Computed values

When LuGa3Al2 (P-3m1) is calculated with DFT (PBEsol) (remark: doubtful: two programs disagree under PBEsol), the c-axis resistivity scaling figure of merit (ρ0λ) is 29.32 10⁻¹⁶ Ω m².